formula, symmetry, theory, result
La5GaTe4, I4/m, r2SCAN+rVV10, "ε″ (interband, 0.5 eV) 19; ε″ (interband, 0.75 eV) 11; ε″ (interband, 1 eV) 15; ε″ (interband, 1.25 eV) 11; ε″ (interband, 1.5 eV) 7.9; ε″ (interband, 2 eV) 7.1"
C9H14Br2N4, P21/m, r2SCAN+rVV10, 2p-projected electron count per C site in the occupied bands 2.8; occupied C 2p band center relative to the valence band maximum -5.95 eV; 1s-projected electron count per H site in the occupied bands 0.7; occupied H 1s band center relative to the valence band maximum -6.49 eV; 2p-projected electron count per N site in the occupied bands 3.0; occupied N 2p band center relative to the valence band maximum -6.60 eV